{"formula": "LiV8Ag3", "sg": "P4/mmm, No. 123", "xc": "PBE", "a-axis length [Å]": 3.079, "c-axis lattice parameter [Å]": 19.06}